Simulation summary

BiAuLi2 in F-43m, no. 216, structure optimized with r2SCAN by DFT (r2SCAN) (remark: the lattice has imaginary phonons at 295 K in one or more functionals) → ρ₀λ product (constant mean free path approximation) 39.1 ×10⁻¹⁶ Ω m²
Lu7Te in Cmcm, no. 63, relaxed using the r2SCAN functional, a the shortest axis and c the longest by LAK (remark: a lower, magnetic state may exist) → a-axis ρ₀λ figure of merit in the constant-mean-free-path approximation 12.0 ×10⁻¹⁶ Ω m², ρλ along the b axis at constant λ 73.7 ×10⁻¹⁶ Ω m², resistivity–mean free path product for transport along c, constant-λ approximation 69.8 ×10⁻¹⁶ Ω m², resistivity × mean free path (constant MFP, based on direction-averaged conductivity) 26.9 ×10⁻¹⁶ Ω m²
Mn5Si3-type Y5Si3, structure optimized with r2SCAN by r²SCAN+SOC → a-axis ρ₀λ figure of merit in the constant-mean-free-path approximation 47.6 ×10⁻¹⁶ Ω m², resistivity–mean free path product for transport along c, constant-λ approximation 34.1 ×10⁻¹⁶ Ω m², resistivity × mean free path (constant MFP, based on direction-averaged conductivity) 42.1 ×10⁻¹⁶ Ω m²
ScCuGe in P-62m, r2SCAN structure by hybrid DFT (HSE06) → a-axis ρ₀λ figure of merit in the constant-mean-free-path approximation 97.1 ×10⁻¹⁶ Ω m², resistivity–mean free path product for transport along c, constant-λ approximation 39.6 ×10⁻¹⁶ Ω m², resistivity × mean free path (constant MFP, based on direction-averaged conductivity) 65.4 ×10⁻¹⁶ Ω m²
Hg2Sr in Imma, no. 74, relaxed using the r2SCAN functional, a the shortest axis and c the longest by DFT (PBEsol) → a-axis ρ₀λ figure of merit in the constant-mean-free-path approximation 16.6 ×10⁻¹⁶ Ω m², ρλ along the b axis at constant λ 16.8 ×10⁻¹⁶ Ω m², resistivity–mean free path product for transport along c, constant-λ approximation 18.2 ×10⁻¹⁶ Ω m², resistivity × mean free path (constant MFP, based on direction-averaged conductivity) 17.2 ×10⁻¹⁶ Ω m²
theta-TaN in P-6m2, r2SCAN structure by DFT (PBEsol) (remark: its Fermi surface is small, so slight doping could change this greatly) → a-axis ρ₀λ figure of merit in the constant-mean-free-path approximation 156 ×10⁻¹⁶ Ω m², resistivity–mean free path product for transport along c, constant-λ approximation 272 ×10⁻¹⁶ Ω m², resistivity × mean free path (constant MFP, based on direction-averaged conductivity) 182 ×10⁻¹⁶ Ω m²
Heusler ZnNi2Ge, structure optimized with r2SCAN by LAK → ρ₀λ product (constant mean free path approximation) 7.19 ×10⁻¹⁶ Ω m²
Zn11Sr in I4_1/amd, no. 141, structure optimized with r2SCAN by DFT (PBEsol) → a-axis ρ₀λ figure of merit in the constant-mean-free-path approximation 22.5 ×10⁻¹⁶ Ω m², resistivity–mean free path product for transport along c, constant-λ approximation 26.5 ×10⁻¹⁶ Ω m², resistivity × mean free path (constant MFP, based on direction-averaged conductivity) 23.7 ×10⁻¹⁶ Ω m²
Bi2Pd2Sr in P2_1/m, no. 11, after r2SCAN structural relaxation, unit cell with b < a < c by hybrid DFT (HSE06) (remark: without dispersion, so weakly bound layers or chains may lie too far apart) → resistivity × mean free path (constant MFP, based on direction-averaged conductivity) 19.8 ×10⁻¹⁶ Ω m²
Ba3Ga2Al3 in P63/mmc, r2SCAN structure by DFT (PBEsol) → a-axis ρ₀λ figure of merit in the constant-mean-free-path approximation 34.0 ×10⁻¹⁶ Ω m², resistivity–mean free path product for transport along c, constant-λ approximation 22.9 ×10⁻¹⁶ Ω m², resistivity × mean free path (constant MFP, based on direction-averaged conductivity) 29.3 ×10⁻¹⁶ Ω m²
IrLuGe in Pnma, no. 62, after r2SCAN structural relaxation, unit cell with b < a < c by hybrid DFT (HSE06) → a-axis ρ₀λ figure of merit in the constant-mean-free-path approximation 67.1 ×10⁻¹⁶ Ω m², ρλ along the b axis at constant λ 43.6 ×10⁻¹⁶ Ω m², resistivity–mean free path product for transport along c, constant-λ approximation 45.4 ×10⁻¹⁶ Ω m², resistivity × mean free path (constant MFP, based on direction-averaged conductivity) 50.1 ×10⁻¹⁶ Ω m²
CaPd3O4 in Pm-3n, r2SCAN structure by DFT (r2SCAN) (remark: it has a gap, or nearly one, in some functional, so may be no metal) → ρ₀λ product (constant mean free path approximation) 109 ×10⁻¹⁶ Ω m²